First-principles data

MnFeNi2 (I-4m2), (100) surface, 7.1 Å film
functional: DFT-PBE
density of states within about 0.2 eV of the Fermi level: 1.009 states/eV per atom
spin polarisation near the Fermi level: -51.72 %
largest spin moment on one atom: 3.862 μB

ordered Mg0.8Zn0.2O, (100) thin film, slab thickness ca. 13 Å, Miller indices {211} referred to the underlying cubic lattice
functional: PBE+D3(BJ)
electron affinity: 4.05 eV

monoclinic ordered Ge0.5Si0.5O2 (P21/c)
functional: DFT (r2SCAN)
volume: 8.5 Å³ per atom

C11b WSi2
functional: DFT-PBEsol
lattice constant a: 3.203 Å
lattice constant c: 7.815 Å
experiment: a = 3.211, c = 7.868 Å (C11)

rhombohedral Al2CS(11-20) (R3m), film thickness 5.1 Å
functional: DFT-PBE
work function: 3.60 eV

monoclinic ordered CsGeI1.5Br1.5 (Cm)
functional: PET-OMat-S+D3(BJ) (machine-learned potential)
bulk modulus: 14 GPa

trigonal Mg3ICl5 (P31m), atomically thin sheet, 2 monolayers
functional: DFT (LDA)
ionization potential: 7.26 eV

PdZrWS6 (Cm), Se substituting for S (site 3 of 6), 1 in 18
functional: PBE+D3(BJ)
density of states within about 0.4 eV of the Fermi level: 0.205 states/eV per atom

orthorhombic ScTiN2(010) (Pmmn), film thickness 8.8 Å
functional: DFT-PBEsol
remark: doubtful: it includes the strain energy of another functional's geometry
surface energy: 1.36 J/m²

monoclinic ordered Mg0.5Zn0.5O(010) (C2/m), film thickness 6.1 Å
functional: HSE06@PBE
electron affinity: 3.67 eV

diamond (C), (111) face, 18.6-Å-thick slab passivated with hydrogen
functional: HSE06@PBE
theoretical smallest direct gap: 3.256 eV
experiment: bulk C (diamond, Fd-3m): smallest direct gap 7.12 eV (single crystal, 133 K, reflectance)

rhombohedral ordered Na1.5Li0.5SbNbO6 (R3)
functional: DFT-PBEsol
remark: doubtful: it includes the strain energy of another functional's geometry
energy of mixing from Li2SbNbO6 and Na2SbNbO6 in the R3 structure: 14.51 meV/atom

D022 VAl3 (I4/mmm), (100) surface, 3.7 Å film
functional: DFT (r2SCAN)
remark: doubtful: it includes the strain energy of another functional's geometry
surface energy: 1.97 J/m²

orthorhombic Li2CuAgGa4S8 (Amm2)
functional: DFT (LDA)
remark: doubtful
hole mass (harmonic mean over directions): 0.626 m_e

rhombohedral InF3(11-20) (R-3c), film thickness 5.4 Å
functional: DFT-PBEsol
electron affinity: 6.15 eV

Pb2AlTaO6 (P4/mmm), Ru substituting for Ta, 1 in 4
functional: DFT-PBE
remark: doubtful
net spin moment of the cell: 3.002 μB
largest spin moment on one atom: 1.771 μB

hexagonal MgZrInC (P-6m2), C-site B, 1-in-8 replacement
functional: r²SCAN+rVV10
density of states within about 0.4 eV of the Fermi level: 0.298 states/eV per atom

orthorhombic ordered Si0.5Ge0.5(100) (Iba2), 10.2-Å-thick slab passivated with hydrogen
functional: rev-vdW-DF2
remark: doubtful: it includes the strain energy of another functional's geometry
surface energy relative to the bulk and H2 molecules: 0.377 J/m²

Ta2VC3 (I4/mmm), (110) surface, 4.4 Å film
functional: DFT-PBE
surface energy: 1.63 J/m²

monoclinic BiSbS3 (Cm), atomically thin sheet, 2 monolayers
functional: r²SCAN+rVV10
cleavage energy: 0.24 J/m²

tetragonal SiC (I-4m2), Si-site In, 1-in-16 doping, with +0.5% equibiaxial strain parallel to (001)
functional: DFT-PBE
remark: doubtful
net spin moment of the cell: 0.280 μB
largest spin moment on one atom: 0.013 μB

TeSe11 (C2)
functional: PET-OMAD-S+D3(BJ) (machine-learned potential)
remark: doubtful: it relaxed to a cell whose proportions differ from the given one's by over 8%
shear modulus (Hill average): 32.07 GPa
Young's modulus (Hill average): 78.33 GPa
highest zone-centre vibration of the computed cell: 227.2 cm⁻¹
energy of mixing from Te and Se in the P3121 structure: 3.816 meV/atom
Poisson's ratio (Hill average): 0.221

monoclinic ordered GeSe0.75S0.25 (Pm)
functional: DFT (LDA)
mean electron effective mass: 0.23 electron masses

β-NaS, S-site Br, 1-in-16 replacement
functional: MACE-MPA-0 (machine-learned potential)
substitution energy: -0.95 eV